Calculated properties

r2SCAN gives C_i near the SiO2/4H-SiC interface, polar (0001) and (000-1) faces (6.1 Å into the 4H-SiC from interface 2, the C face, (000-1), of 4H-SiC against SiO2, bonded to 1 C + 2 Si at charge +2, bonded to 4 Si at charge -2) (remark: one site in one model; a lower state of another sort isn't counted; the defect moves or rebonds away from this site; its depth differs with its charge; the same calculation in HSE06 missed its lab check) an effective correlation energy U (charge -1) of 0.03 eV. r2SCAN+rVV10 predicts that an O vacancy near the a-Al2O3/monolayer-WSe2 interface (2.5 Å into the amorphous Al2O3 from interface 2, at a site bonded to 3 Al) (remark: one site in one model; not converged with the cell's size; a lower structure may be missing; the same calculation in HSE06 missed its lab check) has an effective correlation energy U (charge +1) of -0.75 eV. HSE06 gives an As vacancy in the interfacial region of pseudomorphic In0.5Al0.5As on In0.5Ga0.5As(001) (9.5 Å into the In0.5Ga0.5As from interface 2, at a site bonded to 2 Ga + 2 In) (remark: one site in one model; not converged with the cell's size; this method missed its lab check) an effective correlation energy U (charge 0) of -0.09 eV and an effective correlation energy U (charge -1) of 0.48 eV. HSE06 gives N interstitial near the amorphous HfO2/amorphous InGaZn4O7 interface (0.6 Å into the amorphous HfO2 from interface 2, bonded to 3 O at charge +5, bonded to 1 Hf + 1 In + 1 O + 1 Zn at charge -1) (remark: one site in one model; includes a wider rearrangement of the stack; the defect moves or rebonds away from this site; not converged with the cell's size; this method missed its lab check) an effective correlation energy U (charge 0) of 0.03 eV. HSE06 predicts that O interstitial near the amorphous HfO2/amorphous SiO2 interface (6.0 Å into the amorphous HfO2 from interface 1, bonded to 2 O at charge +2, bonded to 3 Hf at charge -2) (remark: one site in one model; this method missed its lab check) has an effective correlation energy U (charge +1) of 0.07 eV. TASK gives V_N defect in the interface region of Al2SiO5 on GaN(0001) (6.1 Å into the GaN from interface 2, the N face, (000-1), of GaN against Al2SiO5, at a site bonded to 4 Ga) (remark: one site in one model; the same calculation in HSE06 missed its lab check) an effective correlation energy U (charge +1) of 2.72 eV and an effective correlation energy U (charge 0) of -0.16 eV. HSE06 gives interstitial O near the interface of HfSiO4 on Si(001) (0.8 Å into the Si from interface 2, the lower (001) face of Si against HfSiO4, bonded to 2 Si at charge 0, bonded to 1 Hf + 1 Si at charge -2) (remark: one site in one model; includes a wider rearrangement of the stack; the defect moves or rebonds away from this site; its depth differs with its charge; this method missed its lab check) an effective correlation energy U (charge -1) of -2.58 eV. HISS predicts that a regular O atom (as a self-trapping site) near the interface of amorphous Al2O3 on amorphous InGa3Zn2O8 (1.9 Å into the amorphous Al2O3 from interface 2, at a site bonded to 2 Al) (remark: one site in one model; the same calculation in HSE06 missed its lab check) has an effective correlation energy U (charge +1) of -0.06 eV. r2SCAN gives silicon interstitial close to the SiO2/Si3N4 interface (6.6 Å into the amorphous Si3N4 from interface 2, bonded to 4 N at charge +4, bonded to 1 H + 2 N + 1 Si at charge -2) (remark: one site in one model; includes a wider rearrangement of the stack; its rebonding leaves an atom further out short of a bond; the defect moves or rebonds away from this site; not converged with the cell's size; the same calculation in HSE06 missed its lab check) an effective correlation energy U (charge +3) of -0.60 eV. r2SCAN predicts that V_O defect in the interface region of HfO2 on GaAs(110) (3.2 Å into the amorphous HfO2 from interface 1, the upper (110) face of GaAs against HfO2, at a site bonded to 4 Hf) (remark: one site in one model; a lower structure may be missing; the same calculation in HSE06 missed its lab check) has an effective correlation energy U (charge +1) of 0.13 eV. HSE06 gives a Ga vacancy near the interface of Al2O3 on Ga-terminated GaAs(001) (9.0 Å into the GaAs from interface 2, the lower cation-terminated (001) face of GaAs against Al2O3, at a site bonded to 4 As) (remark: one site in one model; the defect moves or rebonds away from this site; not converged with the cell's size; this method missed its lab check) an effective correlation energy U (charge 0) of -0.80 eV and an effective correlation energy U (charge -1) of 0.28 eV. HSE06 predicts that interstitial C near the interface of Al2O3 on 4H-SiC(0001) (0.6 Å into the amorphous Al2O3 from interface 2, the C face, (000-1), of 4H-SiC against Al2O3, bonded to 1 C + 1 O at charge +2, bonded to 1 Al + 1 C + 1 O at charge -4) (remark: one site in one model; includes a wider rearrangement of the stack; not converged with the cell's size; this method missed its lab check) has an effective correlation energy U (charge -1) of -1.76 eV, an effective correlation energy U (charge -2) of 0.90 eV and an effective correlation energy U (charge -3) of -0.65 eV. HISS gives V_N near the Si3N4/GaN interface on the polar faces of GaN (3.7 Å into the amorphous Si3N4 from interface 2, the N face, (000-1), of GaN against Si3N4, at a site bonded to 3 Si) (remark: one site in one model; includes a wider rearrangement of the stack; not converged with the cell's size; the same calculation in HSE06 missed its lab check) an effective correlation energy U (charge +2) of 0.55 eV. HSE06 gives a near-interface H interstitial at coherently strained In0.5Ga0.5As on InP(001) (3.4 Å into the InP from interface 1, bonded to 1 P at charge +1, bonded to 1 In at charge -1) (remark: one site in one model; its depth differs with its charge; this method missed its lab check) an effective correlation energy U (charge 0) of -0.60 eV. r2SCAN predicts that F interstitial near the amorphous Al2O3/amorphous InGaZn4O7 interface (0.1 Å into the amorphous Al2O3 from interface 1, bonded to 1 Al + 1 Zn at charge +1, bonded to 2 Al at charge -1) (remark: one site in one model; includes a wider rearrangement of the stack; involves a charge at which the stack's own anions bond to each other; the defect moves or rebonds away from this site; not converged with the cell's size; the same calculation in HSE06 missed its lab check) has an effective correlation energy U (charge 0) of 0.42 eV. HSE06 gives an O vacancy near the interface of amorphous Al2O3 on ZnO(11-20) (2.1 Å into the amorphous Al2O3 from interface 1, at a site bonded to 3 Al) (remark: one site in one model; not converged with the cell's size; a charge may be bound only by the small cell; a lower structure may be missing; this method missed its lab check) an effective correlation energy U (charge +1) of -1.27 eV. HSE06 (relaxed in HSE06) gives nitrogen incorporated in place of oxygen in an amorphous In-Zn-O network (In-to-Zn ratio of 5 to 1) (at an O site originally bonded to In at 2.04 Å, In at 2.07 Å, In at 2.11 Å) (remark: a learned potential made the glass; not checked against measurements, and a related check on crystals missed; one site in one model; includes a lasting rearrangement of the glass) an effective correlation energy U of -0.02 eV. r2SCAN predicts that O interstitial in an amorphous In-Ga mixed oxide (In:Ga = 3:1 by moles of metal) (at a site where it rests at charge 0 as a peroxide ion, with O bonded to Ga at 2.04 Å, In at 2.14 Å, and O bonded to In at 2.16 Å, In at 2.32 Å, In at 2.40 Å) (remark: a learned potential made the glass; not checked against measurements, and a related check on crystals missed; a single hole may be bound too weakly; one site in one model; includes a lasting rearrangement of the glass) has an effective correlation energy U of -0.57 eV. HSE06 predicts that Ga vacancy near the pseudomorphic Al0.25Ga0.75N/GaN(0001) interface (1.6 Å into the GaN from interface 2, the N face, (000-1), of GaN against Al0.25Ga0.75N, at a site bonded to 4 N) (remark: one site in one model; this method missed its lab check) has an effective correlation energy U (charge -1) of 0.48 eV and an effective correlation energy U (charge -2) of 0.41 eV. TASK predicts that V_O near the SiO2/Al0.25Ga0.75N interface on the polar faces of Al0.25Ga0.75N (3.6 Å into the amorphous SiO2 from interface 1, the metal face, (0001), of Al0.25Ga0.75N against SiO2, at a site bonded to 2 Si) (remark: one site in one model; the same calculation in HSE06 missed its lab check) has an effective correlation energy U (charge +1) of 0.11 eV. HSE06 (relaxed in HSE06) predicts that amorphous indium gallium zinc oxide (In:Ga:Zn = 2:1:2 in atomic ratio) with interstitial oxygen (at a site where it rests at charge 0 as a peroxide ion, with O bonded to Zn at 2.10 Å, In at 2.20 Å, In at 2.23 Å, and O bonded to In at 2.30 Å, In at 2.41 Å, In at 2.44 Å) (remark: a learned potential made the glass; not checked against measurements, and a related check on crystals missed; one site in one model) has an effective correlation energy U of -0.72 eV. HISS gives V_In defect in the interface region of Al2O3 on In0.5Ga0.5As(110) (2.6 Å into the In0.5Ga0.5As from interface 2, the lower (110) face of In0.5Ga0.5As against Al2O3, at a site bonded to 4 As) (remark: one site in one model; includes a wider rearrangement of the stack; the carrier is trapped on other atoms nearby; the defect moves or rebonds away from this site; not converged with the cell's size; an unsure charge correction; the same calculation in HSE06 missed its lab check) an effective correlation energy U (charge -1) of 2.47 eV. HISS predicts that V_O defect in the interface region of a-La2O3 on a-HfO2 (5.2 Å into the amorphous HfO2 from interface 2, at a site bonded to 3 Hf) (remark: one site in one model; not converged with the cell's size; the same calculation in HSE06 missed its lab check) has an effective correlation energy U (charge -1) of 0.24 eV. HSE06 gives O interstitial near the amorphous HfO2/amorphous In2O3 interface (3.0 Å into the amorphous HfO2 from interface 2, bonded to 3 Hf + 1 O at charge 0, bonded to 3 Hf at charge -2) (remark: one site in one model; this method missed its lab check) an effective correlation energy U (charge -1) of -0.84 eV.